{"formula": "TiSi", "sg": "P4/mmm, no. 123", "case": "at the lattice parameters of TiAl", "xc": "LDA", "remark": "without LO-TO splitting", "highest zone-center phonon frequency [cm⁻¹]": 281}